Crystal; Symmetry; System; Functional; Remark; Result
Sr3Fe2O4Cl2; I4/mmm; -; BEEF-vdW; -; magnetic moment 0.62 μB per atom
LaGeTeO6; P312; -; SOGGA11; -; volume 14.0 Å³ per atom
La2Nb2C3 (lanthanum niobium carbide); C2/m; -; optPBE-vdW; -; formation energy -0.38 eV per atom
BaCrF6 (barium chromium fluoride); R-3m; magnetic moments reversed on every other (10-10) plane; DFT-LDA; doubtful: it includes the strain energy of another functional's geometry; energy relative to the ferromagnetic start 15.75 meV per Cr atom
TaNbN2 (tantalum niobium nitride); Pmma; -; PBEsol+DMFT; -; "largest lasting moment of a d shell in the paramagnet 0.000 μB; largest instantaneous moment of a d shell 1.565 μB; mass enhancement of the quasiparticles 1.040"
LaMnNP; P4/nmm; -; PBEsol+DMFT; -; "largest lasting moment of a d shell in the paramagnet 1.096 μB; largest instantaneous moment of a d shell 2.136 μB; mass enhancement of the quasiparticles 2.461"
NdSb2O4Cl; P4/mmm; -; HSE06 hybrid DFT; doubtful; calculated band gap 1.50 eV
AgCu3Zn4 intermetallic; P4/mmm; under uniaxial strain of +1.5% in the [001] direction; r2SCAN+D3(BJ); -; density of states within about 0.2 eV of the Fermi level 0.240 states/eV per atom